## the transition state of the gas-phase ligand exchange SnH2Cl2 + AlH3 → SnH3Cl + AlH2Cl, singlet path
ωB97X-D3(BJ) results
distance between the Sn and Cl atoms of the bond being broken: 2.65 angstrom
order of the breaking tin-chlorine bond from Mayer analysis: 0.44
distance between the Al and H atoms of the bond being broken: 1.72 angstrom
order of the breaking aluminum-hydrogen bond from Mayer analysis: 0.44
interatomic distance R(Sn-H) of the incipient bond: 1.90 angstrom
Sn–H Mayer bond order (forming bond): 0.47